1. β-silicon nitride (space group P6₃/m), substitutional Ge impurity at the N site, 3-coordinate N site, mean N–Si bond length 1.73 Å, spin-only moments 1 μB (charge +2) and 0 μB (charge +1): DD-r2SCAN (remark: one charge is never the lowest (negative U); such barriers missed their lab check, and real ones can be far lower) classical thermal barrier for hole capture from the 1D configuration-coordinate model, starting charge state +1 0.00 eV, Marcus activation energy for hole capture by the defect in charge state +1 0.00 eV
2. monoclinic hafnia, defect pair of a substitutional La impurity at the Hf site and a H interstitial defect, total spin moment of 2 μB in the +2 charge state and 1 μB in the +1 charge state: HSE06 (remark: the same atoms are lower as another defect; the host also self-traps holes; from an extrapolated curve; such barriers missed their lab check, and real ones can be far lower) classical thermal barrier for hole capture from the 1D configuration-coordinate model, starting charge state +1 0.16 eV, Marcus activation energy for hole capture by the defect in charge state +1 0.17 eV
3. quartz (silica) (space group P3₂21), substitutional Br impurity at the O site, total spin moment of 1 μB in the 0 charge state and 0 μB in the -1 charge state: DD-r2SCAN (remark: such barriers missed their lab check, and real ones can be far lower) ΔEb for electron capture, q = 0 (classical, from potential energy curves along the configuration coordinate) 0.34 eV, Marcus electron-capture barrier, q = 0 0.02 eV
4. diamond cubic silicon, single vacancy, total spin moment of 0 μB in the 0 charge state and 1 μB in the -1 charge state: DD-r2SCAN (remark: the spin is unsure; a lower electronic state was found; from an extrapolated curve; such barriers missed their lab check, and real ones can be far lower) ΔEb for electron capture, q = 0 (classical, from potential energy curves along the configuration coordinate) 0.06 eV